Calculated properties

crystal & symmetry & case & functional & remark & result \\
\hline
wurtzite GaN & - & beryllium-boron pair (Be$_{Ga}$–B$_{Ga}$), charge 0, spin 1/2, about Cs symmetry, nucleus: Be with 3 N at 1.70 to 1.71 Å, part of the defect, 2.83 Å from the atom with the most spin & HSE & - & isotropic ⁹Be hyperfine coupling a 0.67 MHz; axial ⁹Be hyperfine coupling b (A∥ = a + 2b) -0.48 MHz; quadrupole coupling eQVzz/h of ⁹Be 2.16 MHz; field-gradient asymmetry η 0.01; net spin on the atom (in its Voronoi cell) 0.006 electrons; net s spin on the atom (in its PAW sphere) -0.001 electrons \\
the reaction H2* + Cl* → HCl* + H* on Si-terminated PtSi(011) (axes b < a < c) precovered with 6.3 Cl per nm² & - & 1.58 nm² cell & harmonic transition-state theory on RPBE//rev-vdW-DF2 & the layer rearranges into a higher form than its reference, and a lower one may exist & log10 of the forward rate constant in s⁻¹ (200 °C, per site at unit coverages) -1.8; log10 of the forward rate constant in s⁻¹ (300 °C, per site at unit coverages) 0.0; log10 of the forward rate constant in s⁻¹ (400 °C, per site at unit coverages) 1.3 \\
bare, unpassivated (001) surface of the monoclinic polymorph of HfO$_2$ & - & surface Hf atom (bonded to 5 O, and to Cl of the adsorbate; 0.9 Å below the adsorbate-free surface's top heavy atom; one of 2 alike) beside intact adsorbed SiCl4, adsorbed at an areal density of 0.95/nm² & r2SCAN on r2SCAN+rVV10 geometries & the surface is metastable, as it has a lower form; at best metastable, as a reacted form is lower & Bader charge of Hf (ground state) 2.59 e; Bader charge of Hf (with the core hole, counting its charge) 2.70 e; range of the initial-state Hf 4f7/2 shifts over the like atoms (highest less lowest) 0.08 eV \\
cubic SrTiO3 (Pm-3m) with Cl on 2.08% of the O sites (1.0×10²¹ cm⁻³) & - & periodic array of neutral dopants, at the undoped r2SCAN lattice, no spin-orbit coupling & HSE06 on r2SCAN geometries & this method missed its lab check; forms that distort the whole host were lower & theoretical change in the band gap on doping (between the host-like band edges) 0.078 eV \\
amorphous In-Ga-Zn-O (In:Ga:Zn = 2:3:1) & - & O atom (bonded to 4 In; 2.50 Å from the defect) at an O vacancy with one H 6.0 Å away (charge -1; as H on metal; the missing O was bonded to 1 In and 2 Ga; the metals nearest to the vacant site are In at 2.0 Å, Zn at 2.3 Å, Ga at 2.5 Å, Ga at 3.0 Å and In at 3.1 Å) & r²SCAN & such values missed their lab check; a learned potential made the glass; it may ionize in a larger cell; metals trap two of the electrons, and in HSE06 such forms are almost never as stable as charge +1 & quadrupole coupling C_Q of ¹⁷O 2.13 MHz; field-gradient asymmetry η 0.66 \\
otherwise clean Si(001)-2×1, with one C atom in the nearest like top site that isn't bonded to the site & - & reaction SiH2Cl* → SiHCl* + H* (decomposition of an adsorbed fragment; the group's H moves to a surface Si atom that is three or more bonds from its site, and its Si atom bonds to a surface C atom that is two bonds from its site) at the two atoms of one dimer (Si-SiH2Cl and Si-Cl), 2.36 nm² cell & HSE06-D3(BJ)//r2SCAN+rVV10 & not checked against measurements; its electronic state is in doubt; the reference surface relaxed to a lower form & reaction energy -0.45 eV \\
TS2 for Zr–O bond cleavage of ZrF$_3$–OSi(OH)$_3$ by HCl in water, a cluster model of zirconium silicate & - & 3 further explicit waters, etchant at 1 mol/L, its parts already together, a path on which the metal first binds the new group; at this point: H transfer & ωB97M-V/SMD//B3LYP-D4 & - & Zr-O Wiberg bond order (bond to the leaving group) 0.44; intrinsic atomic orbital charge on the central Zr 1.79 e; intrinsic atomic orbital charge on the leaving O -0.94 e \\
β-Si3N4 & P63/m & Mg on Si's site next to P on Si's site, charge +1, spin 1, about C1 symmetry, nucleus: N with 2 Si at 1.74 Å and 1 Mg at 1.98 Å, with the most spin & HSE & - & net p spin on the atom (in its PAW sphere) 0.490 electrons \\